Simulation summary

Formula	Symmetry	System	Theory	Result	experiment
Ni₃CuSn₂	P-6m2, No. 187	-	PBE	theoretical density 9.127 g cm⁻³; average nearest-neighbor distance 2.555 Å; cell parameter a 4.323 Å; c-axis length 5.362 Å; ⟨dNN⟩ (Sn site, 11-fold coordination) 2.714 Å	-
ZnAl2Se4	I-4	-	PBE	theoretical density 4.154 g cm⁻³; average nearest-neighbor distance 2.435 Å; cell parameter a 5.629 Å; c-axis length 10.98 Å; ⟨dNN⟩ (Al site, 4-fold coordination) 2.425 Å	density 4.37 g/cm³ (chalcopyrite type), a = 5.5 Å (chalcopyrite type)
HfZr₂CN₂	P-3m1, No. 164	-	PBEsol	theoretical density 9.252 g cm⁻³; average nearest-neighbor distance 2.259 Å; cell parameter a 3.239 Å; c-axis length 7.919 Å; ⟨dNN⟩ (Zr site, 6-fold coordination) 2.316 Å	-
Li2SbNbO6	P4/m	-	PBEsol	theoretical density 4.805 g cm⁻³; average nearest-neighbor distance 2.045 Å; cell parameter a 5.355 Å; c-axis length 3.910 Å; ⟨dNN⟩ (Sb site, 6-fold coordination) 1.967 Å	-
Cr₃ZrCN₃	P3m1, No. 156	-	PBEsol	theoretical density 6.950 g cm⁻³; average nearest-neighbor distance 2.041 Å; cell parameter a 2.789 Å; c-axis length 10.68 Å; ⟨dNN⟩ (Zr site, 6-fold coordination) 2.303 Å	-
W2SeTe3	P-6m2	P3m1 order with 15% unlike pairs	PBE+D3(BJ)	theoretical density 9.942 g cm⁻³; average nearest-neighbor distance 2.679 Å; cell parameter a 3.441 Å; c-axis length 27.02 Å	-
fluorite titanium(IV) oxide	-	-	PBEsol	theoretical density 4.855 g cm⁻³; average nearest-neighbor distance 2.070 Å; cell parameter a 4.781 Å; shortest interatomic distance involving Ti 2.070 Å	TiO2 (phase not stated): density 4.2 g/cm³ (300 K)
distrontium rhodate	I4/mmm, No. 139	-	PBE	theoretical density 5.782 g cm⁻³; average nearest-neighbor distance 2.132 Å; cell parameter a 3.927 Å; c-axis length 12.75 Å; ⟨dNN⟩ (Rh site, 6-fold coordination) 1.998 Å	a = 3.85, c = 12.9 Å (K2NiF4 type, sample not phase-pure, X-ray diffraction)
GaGe₂SbTe₅	P3m1, No. 156	-	r2SCAN+rVV10	theoretical density 6.372 g cm⁻³; average nearest-neighbor distance 2.903 Å; cell parameter a 4.165 Å; c-axis length 16.91 Å; ⟨dNN⟩ (Ga site, 6-fold coordination) 2.909 Å	-
B₃N₂As	P6₃/mmc, No. 194	-	rVV10	theoretical density 2.982 g cm⁻³; average nearest-neighbor distance 1.685 Å; cell parameter a 2.918 Å; c-axis length 20.44 Å; ⟨dNN⟩ (As site, 3-fold coordination) 1.685 Å	-
KLaHfNbO₆	F-43m, No. 216	-	PBEsol	theoretical density 6.816 g cm⁻³; average nearest-neighbor distance 2.172 Å; cell parameter a 8.100 Å; ⟨dNN⟩ (Nb site, 6-fold coordination) 1.990 Å	-
NiHfO₃	R-3, No. 148	-	PBE	theoretical density 8.273 g cm⁻³; average nearest-neighbor distance 2.047 Å; cell parameter a 5.331 Å; c-axis length 13.96 Å; ⟨dNN⟩ (Hf site, 6-fold coordination) 2.104 Å	-